Simulation summary

HfInSr₂O₆ (space group P2₁/c, No. 14) | r²SCAN | bulk modulus B: 137 GPa
potassium amidosulfonate (KNH₂SO₃) (space group Pbcm, No. 57) | r²SCAN | bulk modulus B: 26 GPa
Na2Mg2(C2O4)3·2H2O (space group P21/c) | r2SCAN+rVV10 | bulk modulus B: 34 GPa
Sr3Ta4O12 (space group Im-3) | r²SCAN | bulk modulus B: 193 GPa
Cu₄O₁₀Se₃ (space group P1̄, No. 2) | r²SCAN | bulk modulus B: 36 GPa
Cu₂PdCoSc₄ (space group R3̄m, No. 166) | r²SCAN | bulk modulus B: 100 GPa
Fe3Al4 (space group C2/m) | r²SCAN | bulk modulus B: 132 GPa
CuMgRhO4 (space group Imma) | r²SCAN | bulk modulus B: 176 GPa
ScPtGa (space group P-62m) | r²SCAN | bulk modulus B: 137 GPa
CrVMoO6 (space group P42nm) | r2SCAN+U | bulk modulus B: 247 GPa
PdY (space group Cmcm, No. 63) | r²SCAN | bulk modulus B: 89 GPa
VInBaF₆ (space group P3m1, No. 156) | r2SCAN+U | bulk modulus B: 46 GPa
C₈H₁₂Br₂Se (space group C2/c, No. 15) | r2SCAN+rVV10 | bulk modulus B: 13 GPa
Sr3Mn2VO9 (space group P2/c) | r2SCAN+U | bulk modulus B: 155 GPa
MnCaO₂ (space group Pmmn, No. 59) | r2SCAN+U | bulk modulus B: 135 GPa
Al₃NiNb₃Ge₂ (space group P6̄2m, No. 189) | r²SCAN | bulk modulus B: 169 GPa